Simulation summary

Calculations on Si4O5N2/Si(001) interface with a nearby nitrogen vacancy (at a depth of 1.7 Å in amorphous Si4O5N2 from interface 1, 3-fold coordinated by Si) with TASK (remark: one site in one model; not converged with the cell's size; the same calculation in HSE06 missed its lab check) yield a thermodynamic transition level ε(+1/-1) relative to the Si valence band maximum of 0.41 eV.
With HISS, we obtain for V_O near the SiO2/Si(001) interface, model 3 (at a depth of 2.7 Å in amorphous SiO2 from interface 1, 2-fold coordinated by Si) (remark: one site in one model; a metastable level in HSE06; not converged with the cell's size; the same calculation in HSE06 missed its lab check) a thermodynamic transition level ε(+2/+1) relative to the Si valence band maximum of 0.08 eV.
With r²SCAN, we obtain for Si dangling bond with two Si and one O back bonds near the Si(001)/HfSiO4 interface (distance from interface 2 0.6 Å, within Si, underside (001) face adjoining HfSiO4) (remark: one site in one model; one charge is only metastable; a nearby site is lower; a lower state of another sort isn't counted; the same calculation in HSE06 failed its lab check) a thermodynamic transition level ε(0/-1) relative to the Si valence band maximum of 0.89 eV.
Calculations on a Si dangling bond (backed by three Si) near the interface of Si2N2O on Si(001) (1.0 Å into the Si from interface 2) with HSE06 (remark: one site in one model; one charge is only metastable; this method failed its lab check) yield a thermodynamic transition level ε(+1/0) relative to the Si valence band maximum of -0.02 eV, an EC − Et (+1/0, Si) of 1.15 eV, a +1/0 trap level above the valence band edge of amorphous Si2N2O of 1.76 eV and a thermodynamic transition level (+1/0), energy below the conduction band minimum of amorphous Si2N2O of 3.25 eV.
With r²SCAN, we obtain for an O vacancy with added H near the Al2O3/Si(001) interface (0.2 Å into the amorphous Al2O3 from interface 1, the upper (001) face of Si against Al2O3) (remark: one site in one model; a metastable level in HSE06; the same calculation in HSE06 missed its lab check) a thermodynamic transition level ε(+1/0) relative to the Si valence band maximum of 0.73 eV.
Calculations on interstitial H near the interfaces of the Hf0.5Zr0.5O2/SiO2 stack on Si(001) (depth 1.0 Å in Si at interface 1 (top (001) Si face against SiO2), bonded to 2 Si in charge state +1 and to 1 Si in charge state -1) with TASK (remark: one site in one model; a metastable level in HSE06; a lower state of another sort isn't counted; not converged with the cell's size; its depth differs with its charge; the same calculation in HSE06 missed its lab check) yield a thermodynamic transition level ε(0/-1) relative to the Si valence band maximum of 0.00 eV.
With HISS, we obtain for H interstitial near the Si(001) interface with HfO2 (0.9 Å into the Si from interface 1, the upper (001) face of Si against HfO2, bonded to 1 O at charge +1, bonded to 1 Si at charge -1) (remark: one site in one model; its depth differs with its charge; the same calculation in HSE06 missed its lab check) a thermodynamic transition level ε(+1/-1) relative to the Si valence band maximum of 0.91 eV.
Calculations on interstitial H near the interfaces of the ZrO2/SiO2 stack on Si(001) (depth 6.5 Å in Si at interface 1 (top (001) Si face against SiO2), bonded to 2 Si in charge state +1 and to 1 Si in charge state -1) with HSE06 (remark: one site in one model; its depth differs with its charge; this method missed its lab check) yield a thermodynamic transition level ε(+1/-1) relative to the Si valence band maximum of 0.79 eV, an EC − Et (+1/-1, Si) of 0.33 eV, a +1/-1 trap level above the valence band edge of amorphous SiO2 of 4.77 eV, a thermodynamic transition level (+1/-1), energy below the conduction band minimum of amorphous SiO2 of 2.70 eV, a +1/-1 trap level above the valence band edge of amorphous ZrO2 of 3.90 eV and a thermodynamic transition level (+1/-1), energy below the conduction band minimum of amorphous ZrO2 of 1.16 eV.
Calculations on a vacant Si site near the boundary between Si3N4 and a Si(001) substrate (9.3 Å into the Si from interface 2, Si coordination 4) with HISS (remark: one site in one model; a nearby site is lower; a lower state of another sort isn't counted; the same calculation in HSE06 missed its lab check) yield a thermodynamic transition level ε(+2/+1) relative to the Si valence band maximum of 0.11 eV and a thermodynamic transition level ε(+1/0) relative to the Si valence band maximum of 0.51 eV.